Calculated properties

crystal	symmetry	case	method	remark	result	measured
trigonal Mg₈S₇Se	#156	-1% [0001] uniaxial strain	PET-OMat-S (machine-learned potential)	-	V/N 23.5 Å³/atom	-
trigonal YGaAl₂N₄	#156	-	HSE03	-	calculated E_gap 2.82 eV	-
cubic NbTi	#221	-	GGA-PBE	-	V/N 17.4 Å³/atom	-
tetragonal NiCuAl₂	#123	+2% (001) biaxial strain, out-of-plane dimension fixed	revPBE	-	calculated E_gap 0.00 eV	-
trigonal ZrSn₂S₅Se	#156	-	PBE+D3(BJ)	-	m_e* 0.61 mₑ	-
tetragonal TeMoO₆	#123	under an applied pressure of 3 GPa	GGA-PBEsol	doubtful: the average over energy may be far from the value at the Fermi level itself, and can even change the other way	electronic DOS in a window of about ±0.2 eV centered on the Fermi energy 0.113 states/eV per atom	-
monoclinic NiAgIn₂	#12	-	r²SCAN	-	V/N 19.7 Å³/atom	-
trigonal SnO₂	#154	under an applied pressure of 8 GPa	GGA-PBE	-	lattice parameter along the a axis 4.886 Å; lattice parameter c 5.804 Å; ρ_calc 6.256 g/cm^3; average nearest-neighbour interatomic distance 1.962 Å; shortest O nearest-neighbour distance 1.962 Å; d_max from O to its first coordination shell 1.991 Å	SnO2 (tetragonal, P42/mnm) at ambient pressure: density = 7 g/cm³
tetragonal NaTlSe₂	#119	-	LDA	-	electronic DOS in a window of about ±0.2 eV centered on the Fermi energy 0.324 states/eV per atom	-
cubic Rh	#225	-	GFN1-xTB (tight binding)	-	aggregate compressional wave velocity V_P 5.032 km/s; transverse sound velocity v_t of the polycrystalline aggregate 2.637 km/s; Debye temperature from elastic constants 362.1 K	longitudinal speed of sound = 6.194 km/s (298 K), transverse speed of sound = 3.64 km/s, Debye temperature = 480 K (low-temperature value)
orthorhombic NbW₆	#69	uniaxial [100] strain of -3%, laterally clamped	GGA-PBEsol	doubtful: the k-mesh, or the interpolation on it, may be too coarse	electronic DOS in a window of about ±0.2 eV centered on the Fermi energy 0.407 states/eV per atom	-
rhombohedral PbZnS₂	#166	-	GGA-PBE	-	lattice parameter along the a axis 3.889 Å; lattice parameter c 19.56 Å; ρ_calc 6.545 g/cm^3; average nearest-neighbour interatomic distance 2.699 Å	-